Boltzmann equation in r2SCAN, with Cd's mass set to 65.4 predicts that CdMg2Se3 (space group Cc, #9) (temperature: 300, mass of: Cd, mass: 65.4) has an average lattice thermal conductivity at room temperature (BTE, r2SCAN) with the atomic mass of one element changed of 8.34 W/m·K, a phonon thermal conductivity κph in the highest-κ direction at room temperature, from the Boltzmann equation with r2SCAN and a modified mass for one element of 8.99 W/m·K, a minimum over directions of the lattice thermal conductivity κl at room temperature from r2SCAN Boltzmann transport with mass substitution on one element of 7.99 W/m·K, a κ_lat anisotropy ratio (max/min) at room temperature from the r2SCAN phonon BTE with mass substitution on a single element of 1.12, an orientationally averaged lattice thermal conductivity κl at room temperature with monoisotopic elements and mass substitution on one species (Peierls–Boltzmann equation, r2SCAN) of 8.59 W/m·K and a mean phonon Γ/ω at room temperature (r2SCAN BTE, atomic mass of one species altered) of 0.90 %.